| Formula | Space group | System | Functional | Remark | Result |
|---|---|---|---|---|---|
| rhombohedral F3 H1 Mg8 N4 | R-3m | - | PBEsol | - | onset of the high-absorption region (α ≥ 10/μm) 3.457 eV; reflectivity R(λ = 589 nm) 16.24 %; refractive index at 589 nm 2.344; Im(ñ) at 589 nm 0.108; refractive index at 193 nm 2.057; Im(ñ) at 193 nm 0.767 |
| triclinic Ni12 P5 | P-1 | v_Ni[0] (12-fold site), 34-atom cell, P-rich | SevenNet-0 (machine-learned potential) | - | formation energy -0.1 eV |
| (111) L12 zirconium trialuminide surface | Pm-3m | 11.8 Å film | PBEsol | - | N(E) within ~0.2 eV of EF 0.312 states/eV per atom |
| RuAl2 | Fddd | Ga substituting for Ru, 1 in 8 | r2SCAN | - | unit-cell edge length a 4.685 Å; cell length b 8.024 Å; unit-cell parameter c 8.965 Å; average distance from the dopant site to its 10 nearest neighbors 2.696 Å; relative variation of the volume per atom 2.167 % |
| trigonal Co2 Ni1 Ru1 | P3m1 | - | PBEsol | - | N(E) within ~0.4 eV of EF 1.217 states/eV per atom; spin polarization near the Fermi level -20.97 %; largest atomic spin magnetic moment 1.694 μ_B |
| Y8P4Se3 | C2/m | neutral P vacancy (site 3 of 3), 30-atom cell | v2-sregTM | - | N(E) within ~0.4 eV of EF 0.425 states/eV per atom |
| monoclinic N6 Ti1 Zr5 | C2/m | Hf_Zr (site 1 of 3), 1 in 15 | mBEEF | - | N(E) within ~0.4 eV of EF 0.375 states/eV per atom |
| PtAl4Ge | - | (101) film, about 14 Å thick (on the ordered crystal's own axes), with Tl for the outermost Al | PBEsol | - | calculated band gap 0.0 eV |
| monoclinic Ge2 Pd1 Pt1 S8 | C2/m | - | r2SCAN+D3(BJ) | - | average volume per atom 19 Å³/atom |
| monoclinic La2 Na1 S3 Se1 Tl1 | Pm | - | PET-OMat-S (machine-learned potential) | - | S-wave velocity of the polycrystalline material 1.992 km/s; Debye temperature from elastic constants 215.0 K |
| (11-20) hexagonal Co1 Fe5 Mn2 surface | P-6m2 | 3.7 Å film | PBEsol | doubtful: the cells may differ in a second way, such as a distortion that only some of them made, so their differences needn't come from the stated change | γ_surf 3.2 J m-2 |
| Ta2Cr | I4/mmm | (001) surface, 9.7 Å film | HSE06 | doubtful: it includes the strain energy of another functional's geometry | γ_surf 2.5 J m-2 |
| cubic Br3 Cs1 In1 | Fm-3m | - | r2SCAN | - | calculated Eg (direct) 1.624 eV |
| (110) tetragonal Au2 Ca1 Mg1 surface | P4/mmm | 7.2 Å film | r2SCAN+SOC | doubtful | N(E) within ~0.2 eV of EF 0.533 states/eV per atom |
| monoclinic Bi1 Ir1 P1 | P21/c | - | HSE12s | - | calculated Eg (direct) 0.591 eV |
| simple cubic polonium | - | - | HSE06 | - | N(E) within ~0.2 eV of EF 0.523 states/eV per atom; average vF 17.93 10⁵ m/s |
| TaIrRhZn | I-4m2 | - | HSE06 | - | N(E) within ~0.4 eV of EF 0.232 states/eV per atom; Voigt–Reuss–Hill shear modulus 109.7 GPa; Young's modulus (Voigt–Reuss–Hill average) 288.4 GPa; second-order elastic constant C11 343.8 GPa; second-order elastic constant C12 197.3 GPa; second-order elastic constant C13 219.2 GPa |
| rhombohedral S4 Se3 Zn7 | R3m | Te_Se (site 1 of 3), 1 in 9 | PBEsol | - | energy of substitution 0.9 eV |
| Cd4Hg3Te7 | R3m | Mn substituting for Cd (site 3 of 4), 1 in 12 | PBEsol | doubtful: it includes the strain energy of another functional's geometry | energy of substitution 0.9 eV |
| monoclinic Ag1 Sb1 Se3 | C2/m | - | PBEsol | - | N(E) within ~0.4 eV of EF 0.419 states/eV per atom |
| Bi2 S3 Sb2 Te3 | - | v_Bi[0] in a sheet, 20-atom cell, from the pure elements | HSE06 | doubtful: it includes the strain energy of another functional's geometry | formation energy 2.2 eV |
| orthorhombic Al1 Mg1 N1 O1 | Pca21 | Ca_Mg, 1 in 8 | HSE06 | - | calculated widest DOS gap near the Fermi level EF 4.204 eV; calculated energy of the lowest unoccupied state relative to the highest occupied state 4.204 eV |
| orthorhombic Hf1 N1 Sn1 Zn1 | Cmcm | - | PBEsol | - | K0 63 GPa |
| GaAlTe3 | Cc | (010) surface, 6.3 Å film | HSE06 | - | avg. NN distance rNN 2.561 Å; geometric slab thickness excluding atomic radii 4.437 Å; minimum atomic pair distance r_min 2.528 Å |